Simulation summary

gaseous TaCl5(CO)⁻, doublet, anion of: carbonylpentachlorotantalum
functional: ωB97X-D3(BJ)
∠(Cl–Ta–Cl)_max: 180 degrees

gaseous Ta(CH2Ph)Cl4⁺, doublet, cation of: (benzyl)tetrachlorotantalum
functional: ωB97X-D3(BJ)
∠(Cl–Ta–Cl)_max: 145 degrees

gaseous TaCl5(CO), name: carbonylpentachlorotantalum
functional: ωB97X-D3(BJ)
∠(Cl–Ta–Cl)_max: 160 degrees